First-principles data

compound; symmetry; theory; atomic volume [Å³/atom]
orthorhombic LiNa2N3O6; Imm2; GGA-PBEsol; 12
monoclinic SnGe2Te3; Cm; GGA-PBE; 30